A pair made of vanadium replacing Si and F replacing C in 4H-SiC (4H polytype, charge +1, spin 3/2, on the hexagonal site of C and the quasi-cubic site of Si, about C1 symmetry, nucleus: Si with 4 C at 1.87 to 1.89 Å, 5.31 Å from the atom with the most spin) was studied in DD-PBE0 on HSE06 geometries (remark: this charge is never the stable one; a state with opposed spins is lower; the ground state is unsure; the isotropic part lacks core polarization), where its A_iso(²⁹Si) equals -14.4 MHz and its A_dip(²⁹Si) (A∥ = A_iso + 2A_dip) equals -1.15 MHz.
Within r2SCAN meta-GGA, an In atom (bonded to 5 O; 3.99 Å from the defect) at interstitial H (charge -1; as H on metal; nearest metals Zn at 1.7 Å, Zn at 1.7 Å, Zn at 2.6 Å, In at 2.6 Å and In at 3.3 Å) in a-In-Zn-O (cation ratio In:Zn = 1:5) (remark: not checked against measurements; a learned potential made the glass; usually not the lowest form at this charge; without the cell's charged background, about 0.2 eV higher per unit of positive charge; with the core hole its sign may differ) is found to have an initial-state indium 1s core-electron binding energy minus its mean value in the film without defects of 0.21 eV and an initial-state chemical shift of the In 1s XPS binding energy from the same atom's defect-free value of -0.18 eV.
loss of SiH3 from adsorbed SiH3CH3, giving CH3* and SiH3*, on Si-terminated NiSi2(111) already carrying 5.2 CH2CHCH2 per nm² (1.15 nm² cell) was studied in harmonic transition-state theory on optB88-vdW//rev-vdW-DF2 (remark: the same calculation in rev-vdW-DF2 missed its lab check on clean surfaces' barriers; the surface itself rearranges; the layer has a lower arrangement that the search missed; the barrier may be too high, as the path starts above the reactants' lowest state; the layer rearranges into a higher form than its reference, and a lower one may exist; the search may have missed a lower arrangement of the layer), where its log10 kf(200 °C) in s⁻¹ equals -26.9, its log10 kf(300 °C) in s⁻¹ equals -20.4, its log10 kf(400 °C) in s⁻¹ equals -15.9 and its log₁₀(k_−1/s⁻¹), reverse step, per site with θ = 1 for each reacting adsorbate, T = 300 °C equals -16.3.
atomic H adsorbed on Si-terminated CoSi2(111) precovered with 2.7 Me-amd per nm² (1.49 nm² cell, Me-amd: N,N'-dimethylacetamidinate) was studied in optB88-vdW//rev-vdW-DF2 (remark: the same calculation in rev-vdW-DF2 missed its lab check on clean surfaces; the layer rearranges into a lower form than its reference; the clean surface's cell may differ in width), where its shift in adsorption energy vs. the clean surface (positive if weaker) equals 0.05 eV.
Within LAK on r²SCAN geometries, an O atom (bonded to 2 In and 2 Zn; to 2 In and 1 Zn without the defect; 3.62 Å from the defect) at an O vacancy with one H 4.2 Å away (charge -1; as H on metal; the missing O was bonded to 1 In and 2 Ga; the metals nearest to the vacant site are Zn at 1.7 Å, In at 1.8 Å, In at 2.3 Å, In at 2.4 Å and Ga at 3.5 Å) in amorphous indium gallium zinc oxide with an atomic ratio of In:Ga:Zn = 4:1:1 (remark: such values missed their lab check; a learned potential made the glass; metals trap two of the electrons, and in HSE06 such forms are almost never as stable as charge +1) is found to have a ¹⁷O QCC (C_Q) of 3.68 MHz.
Within rev-vdW-DF2, an ordered monolayer of the thiol C11H24OS (R-SH → RS* + ½ H2, R = 11-hydroxyundecyl) on pristine Au(111) (3.92 molecules per nm², 2 per cell) (remark: not checked against measurements; without the herringbone reconstruction) is found to have a bare-surface work function Φ0 of 5.49 eV.
SiH4* + I* → SiH3* + HI* on Si-terminated tetragonal MoSi2(112) at a precoverage of 5.6 I/nm² (1.24 nm² cell) was studied in RPBE//rev-vdW-DF2 (remark: the surface itself rearranges; the search may have missed a lower arrangement of the layer), where its activation energy of the reverse reaction from the separately adsorbed products equals 1.61 eV and its difference in gas-referenced transition-state energy between the covered and clean surfaces (covered − clean) equals 2.41 eV.
Within RPBE//r²SCAN+rVV10, the ligand transfer F* + SiCl4 → Cl* + SiFCl3, which hands Cl to a top Ga atom (originally bonded to 5 F; already with 2 Cl in place of as many F) on five-coordinate site of GaF3(01-12) (2.01 nm² cell) (remark: not checked against measurements) is found to have a pre-reaction adsorption energy, negative for a bound state of 0.44 eV.
one B atom on suspended single-layer hexagonal BN containing a one-ring (six-atom) vacancy with 6 edge atoms each passivated by a single H (where it lands) was studied in r²SCAN+rVV10, where its distance from the midplane of the sheet equals 1.60 Å, its B Bader charge equals 0.35 e, its magnetic moment on B within the projector augmented-wave sphere equals 0.34 Bohr magnetons, its nearest-neighbor distance from guest B to sheet N equals 1.55 Å, its shortest distance from the guest B to the sheet's B equals 1.69 Å and its max. atomic displacement (sheet) equals 0.85 Å.
Within HISS, the V_{Ti} defect in rutile TiO2 (P42/mnm) (net spin 2 μB at charge 0 and 1 μB at charge -1) (remark: one charge is never the lowest (negative U); one vibration describes it poorly; depends on the cell's size; such barriers missed their lab check, and real ones can be far lower) is found to have a classical barrier for electron capture at charge state 0 (configuration-coordinate diagram) of 0.05 eV and an Eb (Marcus), electron capture, q = 0 of 0.03 eV.
Within r²SCAN+rVV10, the band of the bend of OH bonded to Ga and In (mixed with the bend of OH bonded to two Zn; the lower in wavenumber of 2 such; one mode per cell) at the reacting site before the step O-SiH3* + H2O → O-SiH2(OH)* + H2 (earlier: SiH3(NiPr2) binds at O-H and loses NiPr2 as HNiPr2) on amorphous InGaZnO4 surface carrying 6.9 × 10¹⁴ OH/cm² (1.2 nm² cell) (remark: such values missed their lab check in r2SCAN+rVV10; one small patch, and a learned potential made the glass) is found to have a vibrational frequency in the harmonic approximation of 788 cm^-1 and a harmonic frequency with H replaced by D of 571 cm^-1.
interstitial H near the interface of amorphous Al2O3 on ZnO(11-20) (4.2 Å into the amorphous Al2O3 from interface 2, bonded to 1 O at charge +1, bonded to 1 Al at charge -1, Fermi level at the VBM of ZnO, against H2 molecules) was studied in HSE06 hybrid DFT (remark: one site in one model; includes a wider rearrangement of the stack; not converged with the cell's size; not checked against measurements), where its E^f (q = +1) equals -3.70 eV.
Within r²SCAN on HSE06 geometries, the (O_{i}–Cl_{O}) defect complex in monoclinic ZrO2 (P21/c) (charge -2, spin 1/2, on the O site with 3 Zr at a mean 2.09 Å, about C1 symmetry, nucleus: Zr with 7 O at 2.05 to 2.21 Å, 3.38 Å from the atom with the most spin) (remark: hardly checked against measurements for such a metal; much of the isotropic part may be the PAW potential's error; the isotropic part is numerically unsure by about 3 MHz; the orbital term is left out, and may be large; the isotropic part lacks core polarization; in a test radical the isotropic part was over 25% off the all-electron value) is found to have a ⁹¹Zr isotropic hyperfine coupling constant of -3.50 MHz.
Within HSE06 on r²SCAN geometries, an In atom (neighbours O at 2.03, 2.09, 2.13 and 2.24 Å; nearest metal In at 2.90 Å; 2.02 Å from the defect) at an O vacancy with one H 3.4 Å away (charge 0; as H on metal; the missing O was bonded to 2 In and 1 Ga; the metals nearest to the vacant site are In at 2.0 Å, In at 2.1 Å, In at 3.4 Å, In at 3.5 Å and In at 3.7 Å) in a-In-Ga-O (cation ratio In:Ga = 3:1) (remark: a learned potential made the glass; this form is never the stable one in HSE06) is found to have a s-projected atomic spin population (PAW sphere) of 0.054 electrons, an atomic p spin population (PAW sphere) of 0.052 electrons and a d-orbital spin population in the atom's PAW sphere of 0.015 electrons.
Within PBEsol on r²SCAN+rVV10 geometries, a shorted metal-ferroelectric-metal structure of Pca2_1 Hf0.5Zr0.5O2(001) with O-terminated RuO2(100) as top and bottom electrodes (8 cation planes thick, ordered alloy, rutile RuO2 strained to fit the film, abrupt single-domain model, polarization counted from cubic fluorite, with 1 O added for each outermost cation at its top interface, polarized toward the top interface) (remark: not checked against measurements; carriers spilled into the film in r2SCAN+rVV10, so barriers and fields reflect a pinned band edge, not the interface) is found to have a normal component of the electric field within the film (negative if directed against the polarisation) of 8.2 MV/cm.
Within TASK, interstitial hydrogen close to the interface between pseudomorphic Al0.5Ga0.5N and GaN(0001) (2.7 Å into the GaN from interface 1, the Ga face, (0001), of GaN against Al0.5Ga0.5N, bonded to 1 N at charge +1, bonded to 3 Ga at charge -1) (remark: one site in one model; its depth differs with its charge; the same calculation in HSE06 missed its lab check) is found to have an effective Hubbard correlation energy U of the defect at charge 0 of -1.97 eV.